Computed values

1. amorphous Ga-Zn-O with Ga:Zn = 5:1, Ga atom (bonded to 4 O; 2.53 Å from the defect) at interstitial H (charge -1; as H on metal; nearest metals Ga at 1.5 Å, Zn at 2.1 Å, Ga at 2.5 Å, Ga at 2.8 Å and Ga at 2.9 Å): HSE06 on r²SCAN geometries (remark: such values missed their lab check; a learned potential made the glass; usually not the lowest form at this charge) C_Q (e²qQ/h) of ⁷¹Ga 13.1 MHz
2. amorphous Ga-Zn oxide (Ga:Zn = 1:1), Ga atom (bonded to 4 O; 3.46 Å from the defect) at an O vacancy (charge 0; the missing O was bonded to 2 Ga and 1 Zn; nearest metals Ga at 1.5 Å, Ga at 1.7 Å, Ga at 3.5 Å, Ga at 3.6 Å and Zn at 3.6 Å): DFT-r2SCAN (remark: such values missed their lab check; a learned potential made the glass; includes a lasting rearrangement of the glass) C_Q (e²qQ/h) of ⁷¹Ga -21.9 MHz, EFG tensor asymmetry 0.49
3. amorphous In-Ga-O with In:Ga = 1:5, Ga atom (bonded to 4 O; 3.67 Å from the defect) at an O vacancy holding one H (charge +1; as H on metal; the missing O was bonded to 1 In and 2 Ga; nearest metals Ga at 1.6 Å, Ga at 2.0 Å, In at 2.5 Å, Ga at 3.3 Å and Ga at 3.6 Å): DFT-r2SCAN (remark: such values missed their lab check; a learned potential made the glass) C_Q (e²qQ/h) of ⁷¹Ga 22.4 MHz, EFG tensor asymmetry 0.58
4. amorphous Ga2O3, Ga atom (bonded to 5 O at 1.88 to 2.02 Å), defect-free, quenched sample 5: DFT-r2SCAN (remark: such values missed their lab check; a learned potential made the glass) C_Q (e²qQ/h) of ⁷¹Ga 9.9 MHz, EFG tensor asymmetry 0.74
5. amorphous Ga-Zn-O with Ga:Zn = 2:1, Ga atom (bonded to 4 O at 1.80 to 1.90 Å) (the higher in coupling of 2 such), sample 5, generated by quenching, no defect introduced: HSE06 on r²SCAN geometries (remark: such values missed their lab check; a learned potential made the glass; the sign means little, as η is near 1) C_Q (e²qQ/h) of ⁷¹Ga 23.2 MHz
6. amorphous indium gallium zinc oxide with an atomic ratio of In:Ga:Zn = 1:4:1, Ga atom (bonded to 4 O; 2.73 Å from the defect) at an O vacancy holding one H (charge -1; as H on metal; the missing O was bonded to 3 Ga; nearest metals Ga at 1.6 Å, Ga at 1.7 Å, Ga at 2.1 Å, Ga at 3.4 Å and Ga at 3.5 Å): HSE06 on r²SCAN geometries (remark: such values missed their lab check; a learned potential made the glass; metals trap two of the electrons, and in HSE06 such forms are almost never as stable as charge +1) C_Q (e²qQ/h) of ⁷¹Ga 15.7 MHz
7. amorphous indium gallium zinc oxide with an atomic ratio of In:Ga:Zn = 2:3:1, Ga atom (bonded to 4 O; to 5 O without the defect; 3.01 Å from the defect) at interstitial H (charge -1; as H on metal; nearest metals Ga at 1.9 Å, In at 1.9 Å, Ga at 3.0 Å, Ga at 3.2 Å and Ga at 3.3 Å): LAK on r²SCAN geometries (remark: such values missed their lab check; a learned potential made the glass; usually not the lowest form at this charge) C_Q (e²qQ/h) of ⁷¹Ga -7.6 MHz
8. amorphous In-Ga-O with In:Ga = 1:2, Ga atom (bonded to 4 O; to 5 O without the defect; 2.28 Å from the defect) at an O vacancy holding two H (charge +2; as one H on metal and a hydroxyl; the missing O was bonded to 3 Ga; nearest metals Ga at 1.8 Å, Ga at 2.3 Å, Ga at 2.7 Å, Ga at 3.0 Å and Ga at 3.0 Å): HSE06 on r²SCAN geometries (remark: such values missed their lab check; a learned potential made the glass) C_Q (e²qQ/h) of ⁷¹Ga 25.5 MHz